Computed values

HSE06-D3(BJ)//r2SCAN+rVV10 run on α-cristobalite SiO2(101) with 4.9 Q3 silanols (single Si-OH) per nm², reaction O-SiPh(OMe)2* + H2O → O-SiPh(OH)(OMe)* + MeOH (co-reactant's ligand exchange; following O-H* + SiPh(OMe)3 → O-SiPh(OMe)2* + MeOH; the grafted Si is bonded to one O of the surface), 1.63 nm² simulation cell (remark: not checked against measurements) finished: reactant adsorption energy (negative if bound) = -0.80 eV, reaction energy with both reactants and products at infinite separation = 0.09 eV, reaction energy at the most stable site found, from separated reactants to separated products = -0.04 eV, reaction energy from separated reactants to adsorbed products, before desorption = -0.61 eV, E_des of the gaseous product = 0.70 eV
rev-vdW-DF2//r2SCAN+rVV10 run on Si(100)-(2×1) slab fully H-capped at the dimers, one H per dimer atom, etch step (*Si)2(*SiH)SiH + CF2(g) → (*Si)2SiH-CF2-*SiH (CF2 inserting into the Si-Si dimer bond), in-plane supercell area: 1.18 nm2 (remark: not checked against measurements) finished: reactant adsorption energy before reaction (negative means binding) = -0.15 eV, energy change from the separated reactants to the product = -2.41 eV
HSE06-D3(BJ)//r2SCAN+rVV10 run on Si0.5Ge0.5(100)-(2×1), with one Cl on each dimer atom, etch step (*Si)SiCl3 + HCl(g) → *SiH + SiCl4(g) (HCl breaking the last Si-Si back bond; once the site has reacted with 2 HCl), 1.22 nm² cell (remark: not checked against measurements; includes the strain of a crowded layer; one random arrangement of the alloy) finished: reactant adsorption energy before reaction (negative means binding) = -0.18 eV, energy of the separated products relative to the separated reactants = -1.23 eV, reaction energy from the separated reactants to the adsorbed products, before desorption = -1.78 eV, desorption energy (E_des) of the gas-phase product = 0.55 eV